DFT results

According to r2SCAN (on a learned potential's structures, which DFT didn't relax again where its forces were small, with any size correction from that potential's own relaxations), TiAlLaSrO6 (P4mm, #99) (ion: H, by: interstitial, directions: 1) has a diffusion barrier of interstitial hydrogen along the most favourable path of 0.23 eV.
At the r2SCAN (on a learned potential's structures, which DFT didn't relax again where its forces were small, with any size correction from that potential's own relaxations) level, MnCaO2 (R-3m, #166) (ion: H, by: interstitial, directions: 1) shows a diffusion barrier of interstitial hydrogen along the most favourable path of 0.48 eV.
According to r2SCAN (on a learned potential's structures, which DFT didn't relax again where its forces were small, with any size correction from that potential's own relaxations), ZrTa2C3 (Immm) (ion: H, by: interstitial, directions: 1) has a diffusion barrier of interstitial hydrogen along the most favourable path of 0.47 eV.
At the r2SCAN+U (on a learned potential's structures, which DFT didn't relax again where its forces were small, with any size correction from that potential's own relaxations) level, VAlO4 (Cmcm, #63) (ion: H, by: interstitial, directions: 1) (remark: here with no correction for the supercell's size) shows a diffusion barrier of interstitial hydrogen along the most favourable path of 0.26 eV.
At the r2SCAN (on a learned potential's structures, which DFT didn't relax again where its forces were small, with any size correction from that potential's own relaxations) level, VInO4 (Cmcm, #63) (ion: H, by: interstitial, directions: 1) (remark: here with no correction for the supercell's size) shows a diffusion barrier of interstitial hydrogen along the most favourable path of 0.08 eV.
According to r2SCAN (on a learned potential's structures, which DFT didn't relax again where its forces were small, with any size correction from that potential's own relaxations), VLuO4 (Cmcm, #63) (ion: H, by: interstitial, directions: 1) has a diffusion barrier of interstitial hydrogen along the most favourable path of 0.06 eV.
According to r2SCAN (on a learned potential's structures, which DFT didn't relax again where its forces were small, with any size correction from that potential's own relaxations), Ga2RhCo (Fm-3m, #225) (ion: H, by: interstitial, directions: 1) has a diffusion barrier of interstitial hydrogen along the most favourable path of 0.36 eV.
According to r2SCAN (on a learned potential's structures, which DFT didn't relax again where its forces were small, with any size correction from that potential's own relaxations), Ga2TiO5 (Pnma) (ion: H, by: interstitial, directions: 1) has a diffusion barrier of interstitial hydrogen along the most favourable path of 0.37 eV.
According to r2SCAN (on a learned potential's structures, which DFT didn't relax again where its forces were small, with any size correction from that potential's own relaxations), TiAlGaO5 (Pnma, #62) (ion: H, by: interstitial, directions: 1) has a diffusion barrier of interstitial hydrogen along the most favourable path of 0.22 eV.